First-principles data

Task: estimate the r²SCAN result for an O atom (bonded to 4 Zn; 3.69 Å from the defect) at an O vacancy (charge 0; the missing O was bonded to 1 Ga and 3 Zn; nearest metals Zn at 1.5 Å, Ga at 1.6 Å, Zn at 2.0 Å, Zn at 2.7 Å and Zn at 3.5 Å) in a-In–Ga–Zn–O with cation ratio In:Ga:Zn = 1:3:6 (remark: such values missed their lab check; a learned potential made the glass).
Answer: quadrupole coupling C_Q of ¹⁷O 2.06 MHz and field-gradient asymmetry η 0.71

Task: estimate the r2SCAN on r2SCAN+rVV10 geometries result for reacted MoO2Cl2 (turned into Cl2FMoO2 (with F from the slab, on F and Ti)) on fluorinated anatase TiO2(101), with 5.2 terminal F and 5.2 bridging F per nm² (0.86 nm⁻² coverage) (remark: other products may be lower).
Answer: shift of the vacuum level by the adsorbate (relative to the adsorbate-free surface) -0.46 eV

Task: estimate the LC-ωPBE-D3(BJ)/SMD//B3LYP-D4 result for the aqueous cleavage of the Si-N bond of Si(CH3)2(NH2)-NHSiH3 (a cluster model of SiCN) by HF2⁻ with NH4⁺ (3 further explicit waters, etchant at 1 mol/L, its parts already together, associative path) (remark: this method missed its lab check; probably overstates the barrier, as another protonated group would leave first; ωB97M-V's Si-N barriers are far below those from measured etch rates).
Answer: Gibbs energy barrier at 25 °C (largest rise from the reactants or any minimum reached first) 36.0 kJ/mol and log10 of the Eyring rate per bond in s⁻¹ (25 °C, 1 mol/L of preassociated etchant) 6.5

Q: What does r2SCAN molecular dynamics give for one impact of a neutral 25 eV Ar atom on clean monoclinic ZrO2(-111) surface (normally incident, aimed 0.79 Å from O at depth 1.2 Å and 1.61 Å from Zr at depth 1.2 Å, substrate temperature 0 K, depths relative to the highest substrate atom, negative above it) (remark: one trajectory, not a mean)?
A: The kinetic energy of the slab (at 267.1 fs) is 9.11 eV.

Q: What does PW6B95-D3(BJ)//ωB97X-D3(BJ) give for the gas-phase protolysis In(CH3)(OH)2 + H2O → In(OH)3 + CH4 (remark: the same calculation in ωB97M-V missed its lab check on activation energies)?
A: The activation enthalpy at 298 K (from separated reactants, singlet path) is 81.0 kJ/mol.

Q: What does optB88-vdW//rev-vdW-DF2 give for the elementary step SiHBr3* → SiBr3* + H* on the Si-terminated (210) surface of HfSi (cell with b < c < a) (remark: not checked against measurements)?
A: The reaction energy (each species adsorbed separately) is -0.44 eV.

Q: What does GGA-PBEsol give for a single Cr adatom at a B step (with a triangular microfacet) of Ru(0001) (remark: functionals disagree on its spin)?
A: The distance to the nearest Ru atom (at the step's foot) is 2.39 Å, the Bader charge (at the step's foot) is 0.60 e and the magnitude of its Hirshfeld spin moment (at the step's foot) is 2.58 μB.

Q: What does ωB97X-D3(BJ) give for gaseous Ti(OMe)4(NHMe2) (name: (dimethylamine)tetramethoxotitanium)?
A: The Hirshfeld charge on the Ti atom is 0.58 e, the Hirshfeld charge on each methoxo ligand is -0.20 e and the Hirshfeld charge on the dimethylamine ligand is 0.22 e.

Task: estimate the r2SCAN+rVV10 result for a shorted capacitor of polar (Pca21) Hf0.5Zr0.5O2 (001) between W(110) electrodes (8 cation planes thick, ordered alloy, bcc W strained to fit the film, abrupt single-domain model, polarization counted from cubic fluorite, with V in place of all the outermost cations and 1/2 O added for each outermost cation at its top interface, polarized toward the top interface, planes counted from the interface that the polarization points away from) (remark: not checked against measurements).
Answer: density of states at the Fermi level in cation plane 1 0.10 per eV per cation, density of states at the Fermi level in cation plane 2 0.0054 per eV per cation, density of states at the Fermi level in cation plane 3 0.00027 per eV per cation, density of states at the Fermi level in cation plane 4 3e-05 per eV per cation, density of states at the Fermi level in cation plane 5 0.00016 per eV per cation and density of states at the Fermi level in cation plane 6 0.0021 per eV per cation

Task: estimate the ωB97X-D3(BJ) result for the gas-phase silylation Ir(acac)(CO)2 + Si2Cl6 → Ir(SiCl3)(CO)2 + SiCl3OC(CH3)(CHC(CH3)(O)) (acac: acetylacetonate).
Answer: Ir-O distance (reacting bond in the first reactant) 2.04 Å, Ir-O Mayer bond order (reacting bond in the first reactant) 0.94, Hirshfeld charge on the Ir in the first reactant 0.09 e, Si-Si distance (reacting bond in the second reactant) 2.31 Å, Si-Si Mayer bond order (reacting bond in the second reactant) 0.90 and Hirshfeld charge on the Si at the reaction site in the second reactant 0.24 e

Q: What does rev-vdW-DF2 give for the band of the symmetric Mo-Si stretch of SiH bonded to four Mo (one mode per cell) at the reacting site after the step SiH2* → SiH* + H* (earlier: SiH4 dissociates at its bond to H, then the fragment gives H to the face) on adsorbate-free Mo(110) (1.1 nm² surface cell) (remark: such values missed their lab check in r2SCAN+rVV10; the product may have lower forms)?
A: The harmonic wavenumber is 387 cm-1.

Task: estimate the B3LYP-D4/C-PCM with 12 explicit outer waters result for aqueous [Ce(NO3)(OH)(H2O)6]²⁺ (capped square antiprismatic, singlet, ligand bound by 2 O; ligand, in any protonation state: nitrate).
Answer: mean bond length from Ce to the ligand's O 2.612 Å, mean bond length from Ce to hydroxide 2.142 Å, mean bond length from Ce to water 2.480 Å, number of hydrogen bonds donated to the outer waters 11 and number of hydrogen bonds accepted from the outer waters 4

Task: estimate the r²SCAN result for an O atom (neighbours In at 2.11 Å (which has 6 O), In at 2.11 Å (6 O), In at 2.18 Å (6 O), In at 2.50 Å (5 O); 2.36 Å from the defect) at interstitial H (charge -1; as H on metal; nearest metals In at 1.8 Å, In at 2.3 Å, Ga at 2.4 Å, Ga at 2.6 Å and Ga at 2.9 Å) in non-crystalline In-Ga oxide of metal composition In:Ga = 3:1 (remark: such values missed their lab check; a learned potential made the glass; it may ionize in a larger cell; usually not the lowest form at this charge).
Answer: quadrupole coupling C_Q of ¹⁷O 3.51 MHz and field-gradient asymmetry η 0.89

Task: estimate the optB86b-vdW on r2SCAN geometries result for vacancy-mediated Rh diffusion in zirconium(III) nitride (space group Fm-3m, cubic) (on the N sublattice, in a pair with one N vacancy) (remark: the same calculation in r2SCAN missed its lab check).
Answer: activation energy of diffusion at a fixed vacancy concentration 3.30 eV

Q: What does r2SCAN+rVV10 give for the reaction Si-C + HBr → Si-Br + H-C of one molecule with one Si-C bond in hydrogenated a-SiC containing 42 atom % H (Si40C44H60 supercell) (at one 1.89 Å bond picked for a low product, with the attacked Si bonded to 4 C, and the leaving C to 1 H and 3 Si at angles of 84°, 113° and 116° to the bond, at the transition state) (remark: the glass is a bond-switching model)?
A: The imaginary wavenumber with the rest of the glass held still is 689 cm-1, the distance from the attacked Si to the leaving C is 2.14 Å, the distance from the attacked Si to the molecule's Br is 3.19 Å, the distance from the molecule's Br to the transferred H is 1.82 Å and the distance from the leaving C to the transferred H is 1.37 Å.

Q: What does PBEsol ΔSCF on r2SCAN+rVV10 geometries give for an O atom (in C5MoO5; bonded to C; O-C 1.14 Å) of reacted Mo(CO)6 (split into C5MoO5 (on Pd) and CO (on Pd)) on adsorbate-free Pd(111) (0.95 nm⁻² coverage) (remark: not checked against measurements; other products may be lower; a charge-transfer final state, so the main line may lie higher)?
A: The core-level O 1s binding-energy shift (relative to O bonded to C in gaseous hexacarbonylmolybdenum, after adding the adsorbate-free surface's work function) is -2.19 eV.

Task: estimate the PBE0-D4//rev-vdW-DF2 result for the sublimation 1/2 Mg2(NiPr2)2(tBu)2(s) → MgC10H23N(g) (molecular crystal, space group P21/c, 4 formula units per primitive cell) (remark: the same calculation in rev-vdW-DF2 missed its lab check on differences between like compounds).
Answer: static sublimation energy (no vibrations) 167.2 kJ/mol and sublimation enthalpy at 298 K (estimated as the static energy minus 2RT) 162.2 kJ/mol

Q: What does PBEsol on r2SCAN geometries give for Fe migration by the vacancy mechanism in WC (space group P-6m2) (on W's site, paired with a vacancy of W, rich limits set by the pure elements or spontaneous vacancies, ignoring other compounds) (remark: the same calculation in r2SCAN missed its lab check; diffusion in real samples may be far faster)?
A: The activation energy of diffusion with equilibrium vacancies (W-rich) is 10.37 eV and the activation energy of diffusion with equilibrium vacancies (C-rich) is 9.88 eV.

Q: What does r²SCAN give for Cl bound to the C vacancy in hafnium(IV) carbide (space group Fm-3m, cubic) (Cl coordinated by 6 Hf)?
A: The Bader charge of Cl is -0.93 e and the Bader volume of Cl is 16.3 Å³.

Task: estimate the HSE06 on r2SCAN geometries result for silicon-doped c-BN (F-43m) (Si on 6.25% of N sites, 5.3×10²¹ Si atoms per cm³) (periodic dopant array, charge state q = 0, cell fixed to the undoped r2SCAN lattice, local symmetry -43m, no SOC) (remark: not checked against measurements; another form is close in energy, and other methods may prefer it; its carriers are neither clearly free nor bound; the valence band edge is ill-defined).
Answer: computed mean energy of the second-lowest minority-spin impurity band in the gap (above the valence band edge) 2.32 eV, computed bottom of the second-lowest minority-spin impurity band in the gap (above the valence band edge) 1.94 eV, computed top of the second-lowest minority-spin impurity band in the gap (above the valence band edge) 2.67 eV, filling of the second-lowest minority-spin impurity band in the gap 22 %, share on Si of the second-lowest minority-spin impurity band in the gap 26 % and share on Si's neighbors of the second-lowest minority-spin impurity band in the gap 31 %

Q: What does rev-vdW-DF2 give for the band of the Si-H stretch of SiH bonded to two Ge and Si (2 modes per cell) at the reacting site before the step H* + H* → H2(g) (at the two atoms of one dimer (Si-H and Si-H)) on otherwise clean Si0.25Ge0.75(001)-2×1 (2.5 nm² cell)?
A: The mean length of the stretching bonds is 1.506 Å.

Task: estimate the DD-r2SCAN result for a Se atom occupying an O lattice site (Se_O) in beta-gallium sesquioxide (O site type: 3 × Ga at mean 1.91 Å, spin polarization 0 μB at q = +2 and 1 μB at q = +1) (remark: one charge is never the lowest (negative U)).
Answer: transition level above valence band (+2/+1) 2.52 eV and transition level below conduction band (+2/+1) 3.02 eV

Q: What does harmonic transition-state theory on rev-vdW-DF2 give for the reaction CoCp(CO)2* → Co(cyclo[CCHCHCHCH])(CO)2* + H* on Co/Si-terminated CoSi(100) precovered with 2.6 N(CH3)2 per nm² (supercell area of 1.56 nm²) (remark: this method missed its lab check on clean surfaces' barriers; may be too fast, as any rise to the separated fragments isn't counted)?
A: The log10 of the reaction probability per collision from the gas (300 °C, if the layer doesn't block it) is 0.0.

Q: What does ωB97M-V/SMD//B3LYP-D4 give for the aqueous cleavage of the Si-O bond of Si(OH)3-OAl(OH)3⁻ (a cluster model of a silicate of Al) by HF with H3O⁺ (3 further explicit waters, etchant at 1 mol/L, its parts already together, associative path) (remark: this method missed its lab check; includes the metal's uptake of water; the metal may hold too few waters; forms with a further bridge, which can be much lower, were left out)?
A: The Gibbs energy of the reactant complex relative to the separated reactants (25 °C) is -51.8 kJ/mol, the Gibbs energy of the first transition state relative to the separated reactants (Si-F forms, 25 °C) is -10.8 kJ/mol, the Gibbs energy of the first intermediate relative to the separated reactants (adduct, 25 °C) is -16.1 kJ/mol and the Gibbs energy of the second transition state relative to the separated reactants (2 H transfers, 25 °C) is -5.5 kJ/mol.